{"formula": "sapphire (aluminum(III) oxide)", "case": "Bi replacing Al", "xc": "DFT-r2SCAN", "distance from the Bi atom to its nearest neighbour, O (charge +2) [Å]": 2.01, "displacement of the Bi atom from the lattice site (charge +2) [Å]": 0.08, "distance from the Bi atom to its nearest neighbour, O (charge +1) [Å]": 2.07, "displacement of the Bi atom from the lattice site (charge +1) [Å]": 0.25, "distance from the Bi atom to its nearest neighbour, O (charge -1) [Å]": 2.12, "displacement of the Bi atom from the lattice site (charge -1) [Å]": 0.58}